DFT results

1. HfSi2 on Ge(110): r2SCAN interfacial energy 0.840 J/m2
2. Hf(0001) on Hf-ended SrHfO3(101) (orthorhombic perovskite structure): r2SCAN+rVV10 (remark: this method failed a lab check: a work of adhesion's change between two substrates) separation work 2.03 J/m2, work of adhesion (lesser of the work of separation and twice the metal surface energy) 2.03 J/m2, contact angle (CA) 93.5 °
3. hexagonal GaS (0001)/trigonal CaCd₂P₂ (0001): r2SCAN+rVV10 with HSE06 band edges barrier height for holes going from GaS to CaCd₂P₂ -1.84 eV, barrier height for electrons going from CaCd₂P₂ to GaS -1.18 eV
4. FeGaMn in P6₃/mmc: r2SCAN bulk modulus B0 147 GPa
5. HfSiS–1L-PdSe₂ interface: r2SCAN+rVV10 work of separation without relaxation 0.282 J/m2, equilibrium interlayer distance deq 3.09 angstrom, work function Φ of the contact 4.77 eV, ΔE_vac on adding the sheet -0.0116 eV
6. hexagonal La (0001)/tetragonal AgInTe₂ (001) junction: r2SCAN+rVV10 closest atomic contact across the interface 3.04 angstrom, interface dipole potential -1.70 eV
7. TiSi₂ (010) [Cmcm]/cubic CsHgF₃ (100) junction: r2SCAN+rVV10 closest atomic contact across the interface 1.85 angstrom, interface dipole potential -0.863 eV
8. Pm-3m TbMg(100) on F-43m ZnSe(100): r2SCAN+rVV10 (remark: this method failed a lab check: work of separation) ideal work of separation (W_sep) 2.76 J/m2
9. R-3 Y6WO12(01-12) on P21/m ZrSe3(001): r2SCAN+rVV10 ideal work of separation (W_sep) 0.415 J/m2, closest atomic contact across the interface 2.86 angstrom, interface dipole potential -0.363 eV
10. hexagonal MnTe (0001)/orthorhombic BaCu₂S₂ (100), lattice match 3: r2SCAN+rVV10 with HSE06 band edges barrier height for holes going from MnTe to BaCu₂S₂ 0.187 eV, barrier height for electrons going from BaCu₂S₂ to MnTe -0.780 eV
11. cubic LaAlO₃ (110)/cubic CdSe (110) junction: r2SCAN+rVV10 ideal work of separation (W_sep) 0.514 J/m2, closest atomic contact across the interface 2.20 angstrom, interface dipole potential -0.516 eV
12. cubic Si (110)/cubic ZrCoBi (110): r2SCAN+rVV10 with HSE06 band edges barrier height for holes going from Si to ZrCoBi 0.422 eV, barrier height for electrons going from ZrCoBi to Si 0.242 eV
13. monoclinic Ni₃Sn₄ (100) on an orthorhombic GeF₂ (100) substrate: r2SCAN+rVV10 with HSE06 band edges (remark: this method failed a lab check: a barrier's change between two metals on one substrate) n-SBH 2.96 eV, p-SBH 2.18 eV
14. Ba0.5Sr0.5Sn0.5Ti0.5O3/BaTiO3 on SrZrO3(001): a dielectric-dependent hybrid + SOC barrier height for holes going from Ba₀.₅Sr₀.₅Sn₀.₅Ti₀.₅O₃ to BaTiO₃ -0.463 eV, computed band gap of Ba₀.₅Sr₀.₅Sn₀.₅Ti₀.₅O₃ 4.79 eV, computed band gap of BaTiO₃ 3.01 eV
15. orthorhombic Sr₂Sn (100)/rhombohedral InBO₃ (10-11): r2SCAN+rVV10 with HSE06 band edges barrier height for holes going from Sr₂Sn to InBO₃ 4.55 eV, barrier height for electrons going from InBO₃ to Sr₂Sn 0.318 eV
16. orthorhombic Ag₃Sn (001)/tetragonal HfO₂ (001) junction, lattice match 3: r2SCAN+rVV10 closest atomic contact across the interface 2.35 angstrom, interface dipole potential -0.0679 eV
17. orthorhombic BaPd (010)/tetragonal InGaAs₂ (100) [zincblende (110)] junction: r2SCAN+rVV10 closest atomic contact across the interface 2.43 angstrom, interface dipole potential -2.17 eV
18. Ag/Si (110) interface: r2SCAN with HSE06 band edges n-SBH 0.674 eV, p-SBH 0.445 eV [observed: Ag on Si: Schottky barrier for electrons 0.79 eV (single crystal, (111) face, intimate contact on vacuum-cleaved surface, C-V), Schottky barrier for holes 0.54 eV (300 K, typical value, clean interface, zero field)]
19. cubic Pt (100)/orthorhombic Ba₃P₄ (010) junction: r2SCAN+rVV10 (remark: this method failed a lab check: work of separation) ideal work of separation (W_sep) 2.67 J/m2
20. IrSi/In₂AsP (001) interface: r2SCAN interfacial energy 1.15 J/m2
21. tetragonal WO₃ (001)/rhombohedral SrCN₂ (01-12) junction: r2SCAN+rVV10 ideal work of separation (W_sep) 0.460 J/m2, closest atomic contact across the interface 2.44 angstrom, interface dipole potential 1.55 eV
22. cubic Na (110) on a cubic ScPtSb (110) substrate: r2SCAN+rVV10 with HSE06 band edges (remark: this method failed a lab check: a barrier's change between two metals on one substrate) n-SBH 0.907 eV, p-SBH -0.130 eV
23. cubic GaAs (110)/cubic RbCaF₃ (110) junction: r2SCAN+rVV10 ideal work of separation (W_sep) 0.813 J/m2, closest atomic contact across the interface 1.93 angstrom, interface dipole potential 1.15 eV
24. cubic Au (111)/tetragonal NaMgAs (001) junction, lattice match 2: r2SCAN+rVV10 (remark: this method failed a lab check: work of separation) ideal work of separation (W_sep) 0.790 J/m2